rigid-ion Morse (force field) predicts that Nd2ZnTiO6 (space group P4/mmm) has a volume of 12.3 A^3/atom.

Stillinger-Weber (force field) gives Zn2STe (space group R3m) an isotropic shear modulus μ (Hill approximation) of 36.49 GPa, an E_Hill of 97.05 GPa, a single-crystal elastic constant C11 of 175.3 GPa, a single-crystal elastic constant C12 of 85.67 GPa, a single-crystal elastic constant C13 of 58.39 GPa and a single-crystal elastic constant C33 of 123.1 GPa.

rev-vdW-DF2 predicts that CdSnS2 (space group P4mm) (at 0.5 GPa) has an average vF of 3.813 10⁵ m/s.

PBE gives a 2D sheet of hafnium disulfide (HfS2) (uniaxial Δa/a0 = +2%, with a the shortest lattice vector) an elastic strain energy of 3.569 meV atom⁻¹ and a uniaxial stress (tension positive) of 1.463 N/m.

PBE gives Hf2CrMoN4 (space group P4mm) (remark: not the ground state) a D(E) averaged from about 0.2 eV below to about 0.2 eV above EF of 0.469 states/eV per atom, a near-EF spin polarization of 4.99 % and a maximum spin magnetic moment on a single atom of 2.710 Bohr magnetons.

LDA gives ScGa2BP4 (space group Pm) (8 GPa) a hole effective mass (harmonic mean over directions) of 0.576 mₑ.

r2SCAN gives high quartz (silica) (+2% strain along the [0001] axis, no transverse cell relaxation) (remark: doubtful) a hole effective mass (harmonic mean over directions) of 2.803 mₑ.

PBEsol gives Zr5C2N3 (space group R-3m) a D(E) averaged from about 0.2 eV below to about 0.2 eV above EF of 0.254 states/eV per atom.

PET-OMat-S (machine-learned potential) predicts that PtPdGeSi (space group Pm) (-3% strain along the [100] axis, no transverse cell relaxation) has an elastic strain energy of 9.075 meV atom⁻¹ and an axial stress under uniaxial loading (tensile positive) of -6.281 GPa.

PET-OMAD-S (machine-learned potential) gives K2ZrO3 (space group Pnma) (+4.5% shear strain between [001] and [010]) an elastic strain energy of 2.197 meV atom⁻¹ and a shear component of the stress tensor of 0.882 GPa.

PBEsol predicts that ordered Zr0.5Hf0.5O2 (space group I-4m2) has a volume of 14.0 A^3/atom.

PBE predicts that Au3InSb (space group P2/m) has a D(E) averaged from about 0.2 eV below to about 0.2 eV above EF of 0.350 states/eV per atom.